At the r2SCAN+rVV10 level, SrCaNI (space group R3m) shows a calculated least direct gap with spin-orbit coupling of 2.46 eV.

According to r2SCAN+rVV10, ZnBeTe2 (space group Pna21) has a calculated least direct gap with spin-orbit coupling of 2.01 eV.